Simulation summary

compound  space group  case  method  result
tetragonal Ti<sub>2</sub>CrN<sub>3</sub>  I4/mmm, tetragonal  biaxially strained by -2.25% in the (001) plane, cell otherwise fixed  DFT-LDA  electronic density of states near the Fermi level (within about 0.2 eV) 0.478 states/eV per atom; DOS spin polarization near E<sub>F</sub> 15.20 %; maximum atom-resolved spin moment 1.561 Bohr magnetons; elastic strain energy 26.13 meV atom⁻¹; avg. in-plane stress (+ = tension) -20.46 GPa
trigonal NbW<sub>2</sub>MoS<sub>8</sub>  P3m1, trigonal  -1.2% axial strain in the [1-100] direction  r2SCAN+rVV10  mean transverse strain ε<sub>trans</sub> 0.249 %